First-principles data

F2 Ge2 O1 in No. 137; SevenNet-l3i5 (machine-learned potential) (remark: doubtful: it relaxed to a cell whose proportions differ from the given one's by over 8%); elastic stiffness constant C44: 4.38 GPa; Poisson's ratio (Voigt–Reuss–Hill average): 0.274; longitudinal wave velocity of the polycrystalline aggregate: 2.848 km/s; transverse elastic wave velocity in the polycrystal: 1.590 km/s; elastic-constant Debye temperature TD: 201.6 K
Co3 La2 Mn1 P4 in No. 115, in the La₂MnIr₃P₄ lattice; SevenNet-0 (machine-learned potential); G_VRH: 24.46 GPa; polycrystalline Young's modulus (Hill): 62.06 GPa; elastic stiffness constant C11: 78.62 GPa; elastic stiffness constant C12: 36.07 GPa; elastic stiffness constant C13: 23.94 GPa; elastic stiffness constant C33: 78.28 GPa